Calculated properties

## Fe2Mn2Cd3Li5Rb7Se14 [C2, No. 5]
r2SCAN+rVV10 results
volume: 26.4 Å³/atom

## In2WO3 [P-1]
r2SCAN results
calculated band gap: 0.73 eV

## Mg4CoNi [F-43m]
r2SCAN results
largest atomic moment: 1.70 μB
magnetisation: 0.16 T
size of the spin polarisation at Fermi level: 5 %
lead of parallel spins over the best other order: 27 meV per magnetic atom

## In2W3Ti5 [P4/nmm, No. 129]
r2SCAN results
remark: the magnetic order is undecided
net magnetic moment: 0.00 μB/atom

## GaAuHg2Te4 [I-42m, No. 121]
r2SCAN+rVV10 results
shear modulus: 16 GPa
Young's modulus: 43 GPa

## Nb4Rh2O15 [C2/c, No. 15]
r2SCAN results
largest atomic moment: 0.64 μB
magnetisation: 0.00 T
lead of parallel spins over the best other order: -82 meV per magnetic atom

## La2YCuO5 [C2/m]
r2SCAN results
volume: 16.9 Å³/atom

## Ba3V2O8 [R-3m]
r2SCAN results
density: 5.16 g/cm³
energy above competing phases: -141 meV/atom
cohesive energy: 6.08 eV/atom
experiment: density = 5.14 g/cm³ (hexagonal, 298 K)

## Be2CaP2 [P-3m1, No. 164]
r2SCAN results
calculated band gap: 1.00 eV

## GeTaN3 [I-4m2, No. 119]
r2SCAN results
density: 8.65 g/cm³
energy above competing phases: 198 meV/atom
cohesive energy: 5.80 eV/atom
states at Fermi level: 0.30 per eV per atom

## CrBiGeO5 [Pbam, No. 55]
r2SCAN+U+rVV10 results
net magnetic moment: 0.00 μB/atom

## Zn2MgP2 [P-3m1, No. 164]
HSE06 results
calculated band gap: 1.25 eV

## Hf2B [P-6m2, No. 187]
r2SCAN results
net magnetic moment: 0.00 μB/atom

## ErYO6Se [P21/c, No. 14]
r2SCAN+rVV10 results
formation energy: -2.65 eV/atom

## Ni4Cr3V9 [P-42m, No. 111], double counting: fixed, bands: pbesol, kelvin: 600
PBEsol+DMFT at 600 K with a fixed double counting, paramagnetic results
paramagnet's gap by DMFT: 0.0 eV
mass enhancement by DMFT: 1.43
electronic heat capacity coefficient γ by DMFT, per formula unit: 111.5 mJ/(mol K²)
paramagnet's largest lasting local moment along one axis by DMFT: 0.73 μB
largest instantaneous local moment along one axis by DMFT: 2.11 μB

## AlNiLa3Se7 [P63, No. 173]
r2SCAN results
largest atomic moment: 1.36 μB
magnetisation: 0.00 T
lead of parallel spins over the best other order: -21 meV per magnetic atom